| Crystal | Space group | Case | Method | Result |
|---|---|---|---|---|
| WNi<sub>4</sub> | I4/mmm | - | PBEsol+DMFT | largest long-lived d-shell local moment in the paramagnetic state 0.296 μB; maximum instantaneous local moment of a d shell 1.043 μB; quasiparticle mass enhancement 1.857 |
| Sc2MnAgC | P4/mmm | +1.5% uniaxial strain along [001], other dimensions held | PBEsol+DMFT | largest long-lived d-shell local moment in the paramagnetic state 2.722 μB; maximum instantaneous local moment of a d shell 3.090 μB |
| Zr<sub>2</sub>MoAu | P4/mmm | - | PBEsol+DMFT | largest long-lived d-shell local moment in the paramagnetic state 0.087 μB; maximum instantaneous local moment of a d shell 1.703 μB; quasiparticle mass enhancement 1.037 |
| VTa<sub>3</sub> | P4/mmm | - | PBEsol+DMFT | largest long-lived d-shell local moment in the paramagnetic state 0.666 μB; maximum instantaneous local moment of a d shell 1.984 μB; quasiparticle mass enhancement 1.272 |
| ordered Hf<sub>0.75</sub>Ti<sub>0.25</sub>RhP | P-43m | - | PBEsol+DMFT | largest long-lived d-shell local moment in the paramagnetic state 0.000 μB; maximum instantaneous local moment of a d shell 1.539 μB |
| TiVSi | P4/nmm | - | PBEsol+DMFT | largest long-lived d-shell local moment in the paramagnetic state 0.145 μB; maximum instantaneous local moment of a d shell 1.832 μB; quasiparticle mass enhancement 1.217 |
| PtRuAl2 | Fm-3m | on the lattice of PtNiAl2 | PBEsol+DMFT | largest long-lived d-shell local moment in the paramagnetic state 0.075 μB; maximum instantaneous local moment of a d shell 1.341 μB; quasiparticle mass enhancement 1.097 |
| ZrTi3 | Cmcm | - | PBEsol+DMFT | largest long-lived d-shell local moment in the paramagnetic state 0.183 μB; maximum instantaneous local moment of a d shell 1.678 μB; quasiparticle mass enhancement 1.190 |